DFT results

| Formula | Case | Method | Remark | Rice-Wang change in work of separation per solute atom, solute at its most stable site on either fracture surface (negative if embrittling) [eV] | Δ(2γ_int), solute at its most stable site on either fracture surface [J/m2] |
|---|---|---|---|---|---|
| In at the Σ13 (431)[-111] symmetric tilt grain boundary in bcc Mo | one solute atom per 1.01 nm² | DFT (r2SCAN) | only its sign was checked against measurements | -1.67 | -0.26 |